GGA-PBE run on Co2Ni2PbGe [P3m1], at 5 GPa finished: D(E) averaged from about 0.2 eV below to about 0.2 eV above E_F = 0.879 states/eV per atom
GGA-PBE run on Au2AsCl [R3m, no. 160] finished: D(E) averaged from about 0.2 eV below to about 0.2 eV above E_F = 0.331 states/eV per atom, ⟨v_F⟩ = 4.998 10⁵ m/s
GGA-PBEsol run on ZnPb3 [I4/mmm, no. 139] finished: D(E) averaged from about 0.2 eV below to about 0.2 eV above E_F = 0.544 states/eV per atom, ⟨v_F⟩ = 9.306 10⁵ m/s
GGA-PBEsol run on PtCdGa4Bi4 [C222, no. 21], P = 4.5 GPa finished: D(E) averaged from about 0.2 eV below to about 0.2 eV above E_F = 0.448 states/eV per atom
LDA (VWN) run on InS [P63/mmc, no. 194], input structure: wurtzite (B4) finished: D(E) averaged from about 0.2 eV below to about 0.2 eV above E_F = 0.483 states/eV per atom, ⟨v_F⟩ = 5.718 10⁵ m/s
GGA-PBE run on TiMoN2 [P-6m2, no. 187], biaxially strained by +2% in the (0001) plane finished: D(E) averaged from about 0.2 eV below to about 0.2 eV above E_F = 0.387 states/eV per atom, ⟨v_F⟩ = 1.956 10⁵ m/s
revPBE run on NaS [Pm-3m, no. 221] finished: D(E) averaged from about 0.2 eV below to about 0.2 eV above E_F = 0.945 states/eV per atom, ⟨v_F⟩ = 4.731 10⁵ m/s
GGA-PBEsol run on CoCdSb2S2 [Pm, no. 6] finished: D(E) averaged from about 0.2 eV below to about 0.2 eV above E_F = 0.240 states/eV per atom
r2SCAN meta-GGA run on Cu2FeSnSe4 [I-42m] (remark: not the ground state) finished: D(E) averaged from about 0.2 eV below to about 0.2 eV above E_F = 0.138 states/eV per atom, DOS spin polarization near E_F = -0.04 %, maximum site-projected spin moment = 3.184 Bohr magnetons
DFT-LDA run on InSn5 [F222] finished: D(E) averaged from about 0.2 eV below to about 0.2 eV above E_F = 0.511 states/eV per atom
r2SCAN meta-GGA run on fcc Rh, P = 7.5 GPa finished: D(E) averaged from about 0.2 eV below to about 0.2 eV above E_F = 1.224 states/eV per atom, ⟨v_F⟩ = 6.474 10⁵ m/s
r2SCAN meta-GGA run on Ni6BC2 [P-62m, no. 189] finished: D(E) averaged from about 0.2 eV below to about 0.2 eV above E_F = 0.427 states/eV per atom
GGA-PBE run on ZrTaC2 [Pmm2, no. 25], biaxially strained by -0.5% in the (010) plane finished: D(E) averaged from about 0.2 eV below to about 0.2 eV above E_F = 0.659 states/eV per atom, ⟨v_F⟩ = 3.202 10⁵ m/s, strain-induced change in total energy = 1.118 meV per atom, average in-plane stress (tensile positive) = -2.794 GPa
PBE+D3(BJ) run on CuSe [P4/nmm, no. 129], under uniaxial strain of +1.6% in the [110] direction, other dimensions fixed finished: D(E) averaged from about 0.2 eV below to about 0.2 eV above E_F = 0.697 states/eV per atom, ⟨v_F⟩ = 4.591 10⁵ m/s, strain-induced change in total energy = 0.937 meV per atom, uniaxial stress σ (positive in tension) = 1.243 GPa
vdW-DF-cx run on IrPt [Pm-3m, no. 221], cell parameters taken from CoPt finished: D(E) averaged from about 0.2 eV below to about 0.2 eV above E_F = 1.247 states/eV per atom
r2SCAN meta-GGA run on ScAs [P63/mmc, no. 194], starting from the NiAs-type structure finished: D(E) averaged from about 0.2 eV below to about 0.2 eV above E_F = 0.127 states/eV per atom, energy relative to the rock-salt phase = 82.76 meV per atom
GGA-PBEsol run on TaAs [P63/mmc] finished: D(E) averaged from about 0.2 eV below to about 0.2 eV above E_F = 0.288 states/eV per atom, ⟨v_F⟩ = 3.572 10⁵ m/s, ΔE (vs. I41md phase) = 79.35 meV per atom
LAK run on PbSnNSb [P3m1, no. 156], cell parameters taken from PbZrNSb finished: D(E) averaged from about 0.2 eV below to about 0.2 eV above E_F = 0.317 states/eV per atom, ⟨v_F⟩ = 10.34 10⁵ m/s
PW91 run on HfTi2Si3 [Cmmm, no. 65] finished: D(E) averaged from about 0.2 eV below to about 0.2 eV above E_F = 0.522 states/eV per atom
SCAN run on ZrN [P63/mmc, no. 194], input structure in space group P-3m1 finished: D(E) averaged from about 0.2 eV below to about 0.2 eV above E_F = 0.253 states/eV per atom, ΔE (vs. P63/mmc phase) = 0.00 meV per atom
DFT-LDA run on HfVB2 [Pmn21, no. 31] finished: D(E) averaged from about 0.2 eV below to about 0.2 eV above E_F = 0.416 states/eV per atom
GGA-PBE run on BaAlGe [P-6m2, no. 187], biaxially strained by +0.75% in the (0001) plane finished: D(E) averaged from about 0.2 eV below to about 0.2 eV above E_F = 0.552 states/eV per atom, ⟨v_F⟩ = 4.566 10⁵ m/s, strain-induced change in total energy = 1.080 meV per atom, average in-plane stress (tensile positive) = 0.823 GPa
GGA-PBEsol run on α-ZrSi [Pnma, no. 62], (001)-plane biaxial strain: -2.4%, cell clamped out of plane finished: D(E) averaged from about 0.2 eV below to about 0.2 eV above E_F = 0.262 states/eV per atom, strain-induced change in total energy = 24.45 meV per atom, average in-plane stress (tensile positive) = -9.938 GPa
r2SCAN meta-GGA run on In2Bi [P63/mmc, no. 194] (remark: doubtful) finished: D(E) averaged from about 0.2 eV below to about 0.2 eV above E_F = 0.354 states/eV per atom